DFT results

## GaAl5Sb6 (R3, #146), neutral interstitial H atom (H_i), 48-atom host supercell
DFT (r2SCAN) results
largest shift of a host atom: 0.890 Å

## ZnHg2Te3 (Cmc21, #36)
PBEsol+D3 results
remark: doubtful: the gap is so narrow that the bands may be inverted
mean electron mass: 0.02 electron masses

## magnesium germanium nitride (MgGeN2) (P21/c, #14), (001) surface, d_slab = 8.3 Å
DFT (r2SCAN) results
ionization potential: 5.08 eV

## Cu6InSn (P-6m2, #187), Ni dopant on a Cu site (NiCu) (site 2 of 2), on 1 of 18 sublattice sites
WC results
remark: doubtful
density of states within about 0.4 eV of the Fermi level: 0.308 states/eV per atom